Simulation summary

r2SCAN gives ilmenite-type ZnGeO3 (R-3) a lattice thermal conductivity along the a axis at 300 K from the Boltzmann transport equation with r2SCAN of 10.66 W/(m K), a lattice thermal conductivity along the b axis at 300 K (BTE, r2SCAN) of 10.66 W/(m K), a κph ∥ c (300 K, BTE, r2SCAN) of 7.02 W/(m K), a κ-weighted median phonon MFP (r2SCAN, BTE, 300 K) of 44.5 nm, a direction-averaged phonon thermal conductivity of the isotopically pure crystal at 300 K from the Boltzmann transport equation with r2SCAN of 9.61 W/(m K) and a fractional four-phonon contribution to the inverse lifetime of heat-carrying phonons at 300 K from Boltzmann transport theory at the r2SCAN level of 10.6 %.